Simulation summary

Within PBEsol, the band of the O-H stretch of weakly hydrogen-bonded OH bonded to Si (the lower in wavenumber of 2 such; one mode per cell) at the reacting site after the step O-H* + HfCl4 → O-HfCl3* + HCl on hydroxylated (101) face of α-cristobalite SiO2 with 4.9 OH nm⁻² present as single silanols (1.6 nm² cell) (remark: not checked against measurements; the product may have lower forms; rough, from few k-points) is found to have an infrared intensity per cell, sum of the two in-plane polarizations of 790 km/mol.
The band of the umbrella of CH3 bonded to Si (3 modes per cell) at the reacting site after the step Si-H* + SiMe3Cl → Si-SiMe3* + HCl on Si(100)-(2×1) with the dangling bond of each dimer atom saturated by H (1.2 nm² cell) was studied in rev-vdW-DF2 (remark: not checked against measurements; the product may have lower forms), where its IR intensity per cell with the field normal to the surface equals 3.6 km/mol.
Within r2SCAN+rVV10, the band of the antisymmetric N-H stretch of weakly hydrogen-bonded NH2 bonded to Si (one mode per cell) at the reacting site after the step N-H* + HfCp(NMe2)3 → N-Hf(C5H5)(NMe2)2* + HNMe2 on NH2/NH-terminated β-Si3N4(0001) (6.0 NH2 nm⁻², 6.0 NH nm⁻²) (1.5 nm² cell) (remark: not checked against measurements; the product may have lower forms) is found to have an IR intensity per cell with the field normal to the surface of 6.7 km/mol.